r2SCAN run on InGa5P6 (Pm), neutral Ga vacancy (site 2 of 5), 24-atom cell, from the pure elements finished: defect formation energy = 4.65 eV
HSE06 run on TlNbOBr4 (C2, No. 5), nanosheet, 2-layer-thick film finished: electron affinity = 5.25 eV
PBEsol run on (110) Zr8C3N2 surface (C2/m, No. 12), 5.6 Å thick film finished: work function = 3.37 eV
SevenNet-0 (machine-learned potential) run on MgRu2Ge2 (P4/mbm, No. 127), neutral Mg antisite on the Ru site, pure-element reservoirs, 30-atom supercell finished: defect formation energy = 0.14 eV
rev-vdW-DF2 run on (100) Pd2Ge3 surface (Pnma, No. 62), 8.4 Å thick film (remark: doubtful) finished: density of states within about 0.2 eV of the Fermi level = 0.648 states/eV per atom
PBEsol run on YZnIn6 (P4/mmm, No. 123), neutral Zn antisite on the Y site, 32-atom supercell finished: density of states within about 0.4 eV of the Fermi level = 0.472 states/eV per atom
r2SCAN run on InGaNAs (Pmm2, No. 25), neutral Ga vacancy defect, pure-element reservoirs, 32-atom supercell finished: defect formation energy = 1.71 eV
TASK run on (100) Ag2Al2SSe3 surface (C2, No. 5), 10.8 Å thick film finished: electron affinity = 3.63 eV
MACE-MPA-0 (machine-learned potential) run on Ca3Pt6B2Si (C2/m, No. 12), neutral native B interstitial, pure-element reservoirs, 36-atom supercell finished: defect formation energy = 1.85 eV
LDA run on (100) D023 zirconium trialuminide surface, 4.0 Å thick film (remark: doubtful: it includes the strain energy of another functional's geometry) finished: surface energy = 1.93 J/m2
optPBE-vdW run on enargite-type Cu3SbS4 (remark: doubtful: the average over energy may be far from the value at the Fermi level itself, and can even change the other way) finished: density of states within about 0.4 eV of the Fermi level = 0.271 states/eV per atom
PET-OMat-S (machine-learned potential) run on Rh2ZnSn4 (R-3m, No. 166) finished: bulk modulus = 83 GPa
PBEsol run on Nb2IrPd, thin film exposing the (110) face, film thickness ~8 Å finished: lattice constant a = 3.968 Å, lattice constant b = 7.961 Å, mean distance to the nearest neighbour = 2.678 Å, height between the outermost atoms = 5.949 Å
SevenNet-0 (machine-learned potential) run on Ba4Ta2O9 (P63/m, No. 176) finished: energy of formation = -3.01 eV/atom
r2SCAN run on CrFe3Sb4 (P-3m1), (10-10) surface, 3.4 Å film finished: density of states within about 0.2 eV of the Fermi level = 0.484 states/eV per atom, spin polarisation near the Fermi level = -53.63 %, largest spin moment on one atom = 3.831 μB
HISS+SOC run on BeTlBr3 (C2/m), (001) surface, 21.7 Å film finished: calculated band gap = 4.61 eV
r²SCAN+rVV10 run on Mn2FeAl (F-43m, No. 216), neutral Al vacancy defect, 32-atom supercell finished: density of states within about 0.4 eV of the Fermi level = 0.877 states/eV per atom, spin polarisation near the Fermi level = -45.53 %
SOGGA run on (11-20) CuAlF6 surface (R-3, No. 148), 4.8 Å thick film finished: electron affinity = 9.01 eV
PET-OMat-S (machine-learned potential) run on HfZrTa2Si2 (I4mm), (100) surface, 7.6 Å film finished: surface energy = 2.30 J/m2
PBEsol run on Mg2RhCoSb2 (Ibam) finished: density of states within about 0.4 eV of the Fermi level = 0.569 states/eV per atom, spin polarisation near the Fermi level = -2.06 %, largest spin moment on one atom = 0.830 μB
rVV10 run on Pt2Se3Te (P21/m, No. 11) finished: volume = 23.1 Å³/atom
PBEsol run on Sr2Mg4InGe3 (P-4m2, No. 115), neutral Ge antisite on the Mg site (site 2 of 3), 30-atom supercell finished: density of states within about 0.4 eV of the Fermi level = 0.260 states/eV per atom
r2SCAN run on Ta4W, thin film exposing the (100) face, ≈7-Å-thick layer, film plane {210} in the underlying cubic frame, outermost Ta exchanged for Nb finished: calculated band gap = 0.00 eV
TPSS run on (11-20) alpha-Zr2N2S surface, 3.6 Å thick film (remark: doubtful: it includes the strain energy of another functional's geometry) finished: surface energy = 1.49 J/m2
r²SCAN+SOC run on V2CoPd (P4/mmm, No. 123), Cd dopant on a Pd site, substituted fraction x = 1/8 (remark: doubtful: it includes the strain energy of another functional's geometry) finished: substitution energy = 1.17 eV
r2SCAN run on Co4Ni3Ag (P2/m, No. 10) finished: density of states within about 0.4 eV of the Fermi level = 0.895 states/eV per atom, spin polarisation near the Fermi level = -69.87 %, largest spin moment on one atom = 2.034 μB
PBEsol run on (010) AgCu2AuSn2 surface (Cmcm, No. 63), 6.3 Å thick film finished: density of states within about 0.2 eV of the Fermi level = 0.297 states/eV per atom
HSE06+D3(BJ) run on NbSe2 (P-6m2) finished: density of states within about 0.4 eV of the Fermi level = 0.607 states/eV per atom
HSE06 run on (101) Nb4ZnSi surface (P4/mcc, No. 124), 5.9 Å thick film finished: calculated band gap = 0.00 eV
GAM run on Ba2CuAuAs2 (C2/m, No. 12) finished: density of states within about 0.4 eV of the Fermi level = 0.161 states/eV per atom
rVV10 run on AlSiO3, thin film exposing the (10-10) face, about 8 Å thick, orientation given in the ordered crystal's axes, with tellurium in place of the outermost oxygen finished: electron affinity = 3.05 eV
HSEsol run on BaSr2RhO5 (Immm, No. 71) finished: largest spin moment on one atom = 0.579 μB